Calculated properties

[r2SCAN] L10 PdHg: shear modulus of elasticity = 36 GPa, Young's modulus E = 100 GPa